Computed values

Q: What does r²SCAN give for the AlMnV4(110) surface (No. 123) (6.3 Å film) (remark: doubtful)?
A: The surface energy is 2.09 J/m^2.

Task: estimate the GGA-PBEsol result for the Ga2InAuLa(100) surface (No. 44) (8.7 Å film).
Answer: vacuum work function 4.04 eV